Relaxed structures from a DFT study of O on P's site at the In core of the 90° Shockley partial in InP (F-43m)

They can include metastable forms and reference structures, such as a clean host or a free molecule. Learned potentials proposed many of the starting structures, and made any amorphous part.

The defect in the dipole's cell (In288OP287, net moment 1 μB), relaxed in r2SCAN:
576
Lattice="20.4103 -20.5032 0.021 22.9027 20.5032 -0.0398 0 0 16.707" pbc="T T T"
P 16.284 -14.093 0.012
In 18.703 -13.24 0.011
P 11.417 -10.664 0.026
P 18.677 -10.679 0.007
In 21.091 -9.827 0.006
P 21.139 -7.267 0.005
P 28.301 -7.271 -0.002
In 8.948 -6.351 0.013
In 23.549 -6.405 0.003
In 30.702 -6.434 0.018
P 30.774 -3.874 0.002
P 37.688 -3.924 -0.002
P 8.847 -3.787 0.002
P 23.693 -3.845 -0.003
In 3.967 -2.979 0.008
In 18.932 -2.99 -0.001
In 1.123 0.426 -0.001
In 8.165 0.406 0.008
P 36.883 2.937 -0.001
P 22.065 2.986 -0.011
In 39.296 3.849 -0.021
In 17.359 3.899 -0.009
In 24.485 3.863 -0.014
P 17.435 6.441 0.002
P 24.598 6.42 -0.007
P 31.883 6.363 0.037
In 19.83 7.281 -0.006
In 27.021 7.266 -0.002
In 34.308 7.252 -0.003
P 12.65 9.8 -0.013
P 19.839 9.831 0
P 27.054 9.83 -0.006
In 15.047 10.634 0.03
In 22.236 10.693 -0.011
In 29.473 10.69 0.006
P 22.184 13.25 -0.016
P 29.441 13.256 -0.014
In 17.39 14.034 -0.005
In 24.588 14.104 -0.02
P 24.46 16.661 -0.036
In 19.633 17.495 -0.028
P 3.552 -0.438 0.057
In 31.874 3.779 0.105
P 15.006 13.178 0.081
In 14.54 0.589 0.193
In 33.173 -3.07 0.264
P 33.922 -0.617 0.879
In 12.044 0.594 1.441
P 36 -0.612 1.775
P 12.747 -3.711 1.92
In 12.669 -6.293 2.028
P 30.037 -0.494 1.999
In 25.378 0.443 1.993
In 40.856 0.445 2.047
P 11.417 3.033 2.023
In 6.765 3.89 1.994
In 9.071 7.298 2.038
P 22.856 20.06 2.043
P 17.653 -17.505 2.089
In 20.069 -16.654 2.084
P 19.929 -14.1 2.09
P 27.098 -14.071 2.059
In 15.034 -13.269 2.104
In 22.335 -13.252 2.085
P 15.039 -10.687 2.097
P 22.297 -10.696 2.084
P 29.453 -10.67 2.079
In 31.864 -9.888 2.089
In 10.212 -9.756 2.116
In 17.467 -9.827 2.1
In 24.7 -9.848 2.077
P 31.848 -7.355 2.09
P 17.519 -7.259 2.103
P 24.729 -7.289 2.081
P 10.227 -7.165 2.101
In 19.946 -6.409 2.096
In 27.122 -6.423 2.083
P 27.225 -3.867 2.074
P 5.226 -3.811 2.108
P 20.098 -3.848 2.1
In 36.517 -3.12 2.104
In 22.524 -2.975 2.084
In 29.622 -3.034 2.086
In 7.648 -2.912 2.14
In 15.276 -2.928 2.057
P 15.896 -0.439 2.116
P 22.935 -0.433 2.062
In 4.79 0.426 2.129
In 18.271 0.425 2.107
P 4.409 2.972 2.063
P 18.492 2.983 2.079
P 25.702 2.991 2.064
In 35.553 3.717 2.091
In 28.163 3.822 2.07
In 13.78 3.944 2.052
In 20.89 3.852 2.081
P 35.511 6.32 2.074
P 21.001 6.409 2.084
P 28.242 6.393 2.081
P 13.842 6.475 2.083
In 30.677 7.242 2.129
In 16.248 7.266 2.093
In 23.404 7.279 2.083
P 16.247 9.809 2.113
P 23.436 9.839 2.081
P 30.704 9.827 2.095
In 18.638 10.666 2.091
In 25.847 10.698 2.081
P 18.586 13.217 2.091
P 25.812 13.261 2.073
In 20.972 14.088 2.075
In 28.227 14.129 2.079
P 20.84 16.643 2.059
In 23.226 17.511 2.05
In 34.23 -6.527 2.215
P 7.245 -0.368 2.235
P 33.039 2.881 2.242
P 34.168 -3.994 2.385
In 32.356 0.402 2.635
P 12.307 -0.419 3.835
In 28.827 0.426 4.037
In 37.113 0.424 3.993
P 13.858 -7.179 4.15
In 11.637 -2.885 4.084
P 26.437 -0.441 4.132
P 39.597 -0.436 4.077
P 14.913 2.972 4.125
P 7.868 3.111 4.144
In 39.315 3.837 4.139
In 10.258 3.944 4.12
P 10.262 6.483 4.12
P 24.439 16.65 4.145
In 19.645 17.529 4.139
P 21.249 -17.521 4.184
In 23.646 -16.662 4.185
P 16.291 -14.104 4.184
P 23.52 -14.112 4.18
In 18.712 -13.254 4.181
In 25.913 -13.264 4.172
P 11.418 -10.67 4.197
P 18.688 -10.692 4.179
P 25.866 -10.714 4.174
In 28.255 -9.865 4.171
In 13.833 -9.766 4.173
In 21.102 -9.842 4.177
P 21.146 -7.282 4.176
P 28.251 -7.328 4.174
In 30.664 -6.584 4.183
In 16.309 -6.364 4.184
In 23.555 -6.424 4.172
In 9.027 -6.234 4.196
P 30.642 -4.065 4.159
P 23.689 -3.864 4.167
P 37.708 -3.899 4.202
P 16.425 -3.799 4.191
P 9.062 -3.625 4.201
In 3.939 -2.992 4.187
In 18.895 -2.967 4.179
In 26.091 -2.988 4.16
P 3.545 -0.447 4.172
P 19.346 -0.433 4.239
In 1.139 0.43 4.154
In 14.702 0.4 4.191
In 21.779 0.434 4.179
P 29.356 2.948 4.181
P 22.071 2.986 4.168
P 36.874 2.974 4.158
In 17.305 3.831 4.164
In 24.495 3.854 4.155
P 17.407 6.389 4.18
P 24.611 6.418 4.165
P 31.879 6.356 4.239
In 19.803 7.25 4.172
In 34.309 7.241 4.166
In 12.659 7.296 4.169
In 27.033 7.279 4.165
P 12.645 9.831 4.173
P 19.828 9.806 4.175
P 27.078 9.851 4.165
In 15.055 10.621 4.208
In 22.223 10.677 4.17
In 29.5 10.734 4.175
P 22.174 13.235 4.164
P 29.507 13.318 4.16
In 17.395 14.052 4.186
In 24.575 14.094 4.158
In 31.857 3.772 4.323
P 15.028 13.157 4.257
In 8.359 0.594 4.37
In 32.933 -3.114 4.464
P 32.249 -0.633 5.107
In 10.839 0.583 5.641
P 30.17 -0.633 5.948
P 36.131 -0.492 6.139
In 29.585 -3.125 6.234
In 40.838 0.432 6.163
In 25.348 0.458 6.247
P 11.425 3.032 6.178
In 13.814 3.863 6.226
In 28.129 3.854 6.243
P 13.836 6.416 6.238
In 9.075 7.284 6.219
P 25.802 13.243 6.245
In 28.215 14.108 6.242
P 20.84 16.653 6.232
In 23.227 17.523 6.234
P 22.869 20.074 6.206
P 17.634 -17.514 6.276
In 20.057 -16.665 6.287
P 19.92 -14.108 6.277
P 27.097 -14.076 6.281
In 22.327 -13.26 6.275
In 15.075 -13.223 6.269
P 15.055 -10.653 6.257
P 22.288 -10.703 6.272
P 29.455 -10.677 6.26
In 24.692 -9.857 6.271
In 31.859 -9.87 6.286
In 10.214 -9.759 6.285
In 17.482 -9.816 6.262
P 17.53 -7.256 6.256
P 24.715 -7.3 6.268
P 31.848 -7.335 6.295
P 10.225 -7.167 6.286
In 19.955 -6.408 6.26
In 27.11 -6.45 6.264
In 12.668 -6.3 6.263
P 20.103 -3.852 6.254
P 27.19 -3.899 6.261
P 5.203 -3.84 6.267
P 12.737 -3.714 6.266
In 22.529 -2.984 6.254
In 36.506 -3.036 6.272
In 7.613 -2.917 6.269
In 15.242 -2.912 6.303
P 6.991 -0.426 6.306
P 22.939 -0.444 6.263
In 4.623 0.421 6.297
In 18.103 0.432 6.311
P 4.397 2.979 6.271
P 18.459 2.978 6.267
P 25.684 3.003 6.253
In 20.873 3.837 6.255
In 35.644 3.844 6.278
In 6.764 3.883 6.299
P 20.993 6.398 6.26
P 28.232 6.417 6.261
P 35.56 6.408 6.255
In 16.232 7.249 6.269
In 23.399 7.265 6.252
In 30.665 7.268 6.304
P 16.243 9.795 6.294
P 23.431 9.826 6.256
P 30.699 9.846 6.271
In 18.636 10.651 6.264
In 25.843 10.682 6.253
P 18.594 13.201 6.264
In 20.973 14.095 6.251
In 34.24 -6.52 6.36
P 15.636 -0.372 6.421
P 33.223 2.942 6.418
P 34.189 -3.982 6.467
In 33.831 0.454 6.811
P 10.562 -0.447 8.012
In 29.121 0.433 8.181
In 37.353 0.398 8.183
In 28.278 -9.819 8.343
P 13.892 -7.224 8.33
In 16.334 -6.397 8.35
In 23.549 -6.406 8.35
P 16.482 -3.842 8.345
P 23.694 -3.845 8.347
In 18.929 -2.989 8.35
In 26.099 -2.96 8.341
In 11.269 -2.912 8.258
P 39.747 -0.453 8.287
P 26.629 -0.433 8.261
In 21.753 0.435 8.332
P 36.884 2.938 8.349
P 22.062 2.985 8.344
P 29.392 2.977 8.307
In 39.297 3.85 8.327
In 10.289 3.903 8.264
In 24.483 3.862 8.34
P 10.257 6.445 8.301
P 24.597 6.419 8.347
In 12.658 7.254 8.322
In 34.308 7.254 8.347
P 12.65 9.792 8.337
P 27.053 9.83 8.348
In 22.235 10.692 8.345
P 22.184 13.249 8.341
P 29.439 13.256 8.34
In 17.39 14.03 8.347
In 24.588 14.104 8.335
P 24.461 16.661 8.321
In 19.634 17.494 8.324
P 21.277 -17.516 8.386
In 23.686 -16.659 8.405
P 16.285 -14.092 8.363
P 23.528 -14.107 8.373
In 25.92 -13.252 8.374
In 18.703 -13.24 8.361
P 11.417 -10.662 8.377
P 18.678 -10.678 8.358
P 25.889 -10.695 8.366
In 13.843 -9.798 8.354
In 21.091 -9.827 8.354
P 21.139 -7.267 8.354
P 28.303 -7.269 8.353
In 8.945 -6.35 8.379
In 30.704 -6.432 8.372
P 30.778 -3.872 8.357
P 37.689 -3.927 8.35
P 8.842 -3.787 8.388
In 3.968 -2.977 8.366
P 19.342 -0.453 8.351
P 3.539 -0.438 8.424
In 1.115 0.428 8.368
In 8.182 0.405 8.378
P 7.941 2.98 8.413
P 14.955 3.116 8.363
In 17.344 3.9 8.36
P 17.43 6.441 8.361
P 31.884 6.364 8.389
In 19.826 7.28 8.351
In 27.019 7.266 8.353
P 19.838 9.83 8.357
In 15.045 10.629 8.381
In 29.472 10.689 8.362
P 15.005 13.174 8.434
In 31.875 3.779 8.456
In 33.179 -3.073 8.619
In 14.53 0.601 8.556
P 33.928 -0.616 9.232
In 12.028 0.59 9.801
P 36.003 -0.62 10.116
P 12.75 -3.709 10.287
In 25.38 0.444 10.345
P 17.631 -17.509 10.448
In 20.038 -16.649 10.449
P 19.916 -14.095 10.449
In 22.317 -13.239 10.448
P 15.038 -10.686 10.447
P 22.288 -10.685 10.442
P 29.452 -10.671 10.429
In 31.865 -9.895 10.44
In 17.464 -9.826 10.448
In 24.687 -9.825 10.436
P 31.847 -7.362 10.444
P 24.723 -7.272 10.437
In 19.945 -6.408 10.444
In 27.121 -6.419 10.436
In 12.673 -6.293 10.387
P 27.226 -3.864 10.426
P 20.098 -3.848 10.449
In 22.524 -2.974 10.432
In 29.623 -3.032 10.44
In 15.28 -2.934 10.412
P 30.04 -0.493 10.35
P 22.936 -0.432 10.412
In 40.841 0.441 10.403
P 11.336 3.015 10.391
P 18.49 2.979 10.438
P 25.704 2.992 10.415
In 35.547 3.717 10.438
In 28.165 3.822 10.422
In 13.724 3.932 10.438
In 20.889 3.85 10.437
P 35.509 6.32 10.424
P 21.002 6.408 10.439
P 28.243 6.393 10.434
P 13.819 6.462 10.437
In 9.07 7.303 10.374
In 23.404 7.28 10.437
P 23.439 9.841 10.436
P 30.705 9.828 10.449
In 18.628 10.658 10.447
In 25.851 10.705 10.435
P 18.58 13.21 10.446
P 25.821 13.27 10.427
In 20.966 14.082 10.43
In 28.237 14.145 10.431
P 20.834 16.637 10.413
In 23.22 17.506 10.405
P 22.837 20.052 10.401
P 27.12 -14.117 10.472
In 15.03 -13.268 10.453
In 10.215 -9.76 10.47
P 17.519 -7.259 10.452
P 10.232 -7.169 10.457
P 5.242 -3.787 10.466
In 36.515 -3.129 10.455
In 7.659 -2.863 10.528
P 15.872 -0.439 10.483
In 4.762 0.424 10.495
In 18.255 0.423 10.468
P 4.488 2.981 10.499
In 30.678 7.242 10.482
In 16.232 7.255 10.45
P 16.236 9.798 10.467
In 34.228 -6.533 10.568
P 7.239 -0.286 10.631
P 33.037 2.881 10.593
In 6.882 3.837 10.591
P 34.166 -4 10.741
In 32.359 0.401 10.99
P 12.251 -0.404 12.215
In 11.639 -2.888 12.449
P 39.576 -0.443 12.428
In 28.829 0.425 12.389
In 37.093 0.421 12.351
P 21.228 -17.525 12.538
In 23.61 -16.655 12.542
P 16.279 -14.104 12.537
P 23.51 -14.104 12.534
In 18.696 -13.248 12.535
In 25.898 -13.235 12.522
P 11.42 -10.675 12.55
P 18.679 -10.688 12.532
P 25.857 -10.694 12.527
In 28.252 -9.863 12.521
In 13.835 -9.77 12.527
In 21.09 -9.832 12.531
P 21.141 -7.275 12.529
P 28.25 -7.327 12.526
P 13.863 -7.184 12.505
In 30.664 -6.586 12.536
In 16.314 -6.37 12.537
In 23.547 -6.409 12.525
In 9.03 -6.242 12.549
P 30.641 -4.066 12.512
P 23.687 -3.853 12.519
P 16.433 -3.806 12.542
In 3.93 -2.999 12.54
In 18.901 -2.971 12.532
In 26.092 -2.985 12.513
P 3.518 -0.461 12.526
P 26.439 -0.439 12.483
In 1.117 0.424 12.51
In 21.782 0.433 12.53
P 29.357 2.948 12.534
P 14.899 2.969 12.485
P 22.079 2.984 12.518
P 36.856 2.97 12.51
O 7.903 3.249 12.513
In 17.298 3.827 12.517
In 39.291 3.837 12.491
In 10.094 3.879 12.457
In 24.501 3.855 12.507
P 10.195 6.425 12.468
P 17.401 6.385 12.533
P 24.614 6.419 12.517
In 12.616 7.245 12.521
In 19.8 7.246 12.525
In 34.31 7.237 12.519
In 27.035 7.281 12.518
P 12.619 9.79 12.526
P 19.824 9.802 12.529
P 27.08 9.853 12.518
In 22.221 10.674 12.523
In 29.501 10.736 12.528
P 22.172 13.231 12.518
P 29.509 13.322 12.514
In 17.383 14.039 12.539
In 24.574 14.088 12.512
P 24.433 16.642 12.498
In 19.634 17.521 12.492
P 37.698 -3.909 12.557
P 9.073 -3.629 12.558
P 19.349 -0.438 12.588
In 14.673 0.399 12.557
P 31.879 6.355 12.592
In 15.032 10.596 12.561
P 15.016 13.137 12.61
In 8.388 0.827 12.694
In 31.857 3.771 12.676
In 32.93 -3.114 12.819
P 32.246 -0.634 13.462
In 10.891 0.691 14.041
P 30.167 -0.635 14.303
In 6.862 3.838 14.426
P 36.122 -0.494 14.5
In 40.82 0.428 14.515
P 4.471 2.971 14.545
P 11.381 3.135 14.52
P 17.61 -17.519 14.623
In 20.023 -16.663 14.628
P 19.906 -14.105 14.626
P 27.118 -14.118 14.573
In 15.072 -13.225 14.627
In 22.309 -13.249 14.622
P 15.054 -10.656 14.613
P 22.279 -10.693 14.622
P 29.452 -10.674 14.611
In 31.859 -9.874 14.64
In 10.217 -9.765 14.638
In 17.48 -9.817 14.62
In 24.677 -9.835 14.618
P 17.531 -7.257 14.612
P 24.709 -7.283 14.618
P 31.845 -7.339 14.647
P 10.231 -7.174 14.635
In 19.955 -6.408 14.617
In 27.109 -6.449 14.618
In 12.674 -6.307 14.617
P 20.106 -3.852 14.61
P 27.187 -3.898 14.614
P 5.215 -3.824 14.616
P 12.749 -3.719 14.617
In 29.582 -3.127 14.588
In 22.53 -2.982 14.611
In 36.501 -3.038 14.627
In 7.62 -2.884 14.596
P 7.023 -0.369 14.586
P 22.944 -0.442 14.615
In 4.626 0.403 14.63
In 25.352 0.458 14.6
P 18.471 2.974 14.609
P 25.687 3.003 14.606
In 20.882 3.837 14.603
In 35.637 3.841 14.636
In 13.81 3.893 14.572
In 28.132 3.855 14.596
P 13.83 6.435 14.595
P 20.996 6.398 14.611
P 28.233 6.417 14.614
P 35.557 6.406 14.611
In 9.073 7.295 14.577
In 16.233 7.255 14.621
In 23.403 7.267 14.604
P 16.239 9.798 14.647
P 23.435 9.828 14.608
P 30.701 9.845 14.623
In 18.634 10.651 14.616
In 25.847 10.687 14.606
P 18.59 13.201 14.618
P 25.81 13.25 14.598
In 20.969 14.093 14.603
In 28.224 14.119 14.596
P 20.833 16.651 14.584
In 23.22 17.518 14.585
P 22.853 20.068 14.559
In 34.237 -6.524 14.713
In 15.255 -2.92 14.655
In 18.11 0.428 14.66
In 30.666 7.268 14.658
P 34.185 -3.985 14.821
P 15.643 -0.38 14.766
P 33.218 2.94 14.773
In 33.818 0.451 15.172
P 10.551 -0.43 16.347
In 29.12 0.433 16.536
In 37.348 0.397 16.546
In 11.273 -2.906 16.594
P 39.744 -0.452 16.647
P 26.629 -0.433 16.617
P 7.945 2.981 16.587
P 21.275 -17.518 16.693
In 23.683 -16.665 16.679
P 23.528 -14.112 16.696
In 25.918 -13.252 16.674
P 25.888 -10.695 16.686
In 13.844 -9.802 16.709
In 28.277 -9.821 16.7
P 13.895 -7.229 16.684
In 16.336 -6.399 16.706
P 16.485 -3.844 16.702
In 26.099 -2.96 16.696
P 19.353 -0.454 16.698
In 21.761 0.436 16.684
P 29.391 2.977 16.663
P 14.974 3.106 16.682
In 10.289 3.926 16.667
P 10.255 6.464 16.661
In 12.66 7.263 16.689
